First-principles data

bare m-HfO₂(001) surface, surface Hf atom (bonded to 4 O, and to Cl of the adsorbate; 0.5 Å below the adsorbate-free surface's top heavy atom) beside reacted MoO2Cl2 (split into ClMoO2 (on Hf and O) and Cl (on Hf)), adsorbate coverage of 0.95 per nm² by r²SCAN ΔSCF on r²SCAN+rVV10 geometries (remark: its lab check passed, but had no case like this; the surface is metastable, as it has a lower form; other products may be lower; less sure for a transition metal in a compound) -> core-level Hf 4f7/2 binding-energy shift (relative to the substrate's own line) 0.17 eV, initial-state part of the Hf 4f7/2 shift (relative to the substrate's own line) 0.04 eV, final-state (screening) part of the Hf 4f7/2 shift (relative to the substrate's own line) 0.13 eV